Simulation summary

Calculations on tetragonal Heusler Pt2MnGa with r2SCAN yield a ρ_calc of 14.60 g/cm3, a formation energy ΔEcp relative to the most competing phases of 31 meV/atom, an E_coh of 5.06 eV/atom and a DOS at EF of 0.28 per eV per atom. With r²SCAN+rVV10, we obtain for In2 N3 Y1 (P-3m1, No. 164) a volume of 13.2 Å3/atom.